C-doped Σ3 (111)[1-10] symmetric tilt grain boundary in bcc Mo (ground-state interstitial site, Γ = 1/0.69 atoms/nm²) was studied in r2SCAN (remark: this method missed its lab check), where its solute segregation energy, referenced to an interstitial site in bulk Mo (negative values favour segregation) equals -2.44 eV.